Simulation summary

With DFT-r2SCAN, we obtain for Pt2CuAl [Cmmm] a volumetric mass density of 14.46 g/cm^3, a mean NN distance of 2.642 Å, an a-axis lattice constant of 5.607 Å, a b-axis lattice constant of 6.916 Å, a cell length c of 2.848 Å and a minimum pair distance r_min around Pt sites of 2.642 Å.
Calculations on Sn6P3Se4S2 [C2/m] with r2SCAN+D3(BJ) yield a volumetric mass density of 5.547 g/cm^3, a mean NN distance of 2.654 Å, an a-axis lattice constant of 6.658 Å, a b-axis lattice constant of 11.54 Å, a β (conventional cell) of 103.2 degrees and an average distance from the Sn site to its 6 nearest neighbors of 2.710 Å.